monoclinic HfO2(001) hydroxylated to 7.6 bridged OH groups/nm², surface Hf atom (bonded to 6 O, and to Cl of the adsorbate; 1.1 Å below the adsorbate-free surface's top heavy atom) beside intact adsorbed AlCl3, coverage 0.95 × 10¹⁴ cm⁻² by r²SCAN ΔSCF on r²SCAN+rVV10 geometries (remark: its lab check passed, but had no case like this; at best metastable, as a reacted form is lower; less sure for a transition metal in a compound) → Hf 4f7/2 chemical shift referenced to the substrate's own Hf 4f7/2 line 0.43 eV, initial-state term of ΔE_B(Hf 4f7/2) relative to the substrate line 0.28 eV, final-state relaxation term in BE(Hf 4f7/2) − BE(substrate Hf 4f7/2) 0.15 eV